Simulation summary

- zinc cadmium mercury sulfide (ZnCdHgS$_{3}$) [Cc, monoclinic]: HSE06 calculated band gap 1.85 eV
- ordered SrMg$_{0.5}$Zn$_{0.5}$(110) slab [Fm$\bar{3}$m, cubic], 8.4 Å film: HSE06 calculated band gap 0.00 eV